With PBE, we obtain for CsLiPb2Cl6 in #123 (under 3 GPa pressure) a cell length a of 5.447 angstrom, a lattice parameter c of 11.06 angstrom, a ρ_calc of 3.881 g/cm^3, an average nearest-neighbor distance ⟨dNN⟩ of 2.934 angstrom, a minimum first-shell distance around Pb of 2.692 angstrom and a maximum distance from Pb to its first-shell neighbors of 2.838 angstrom.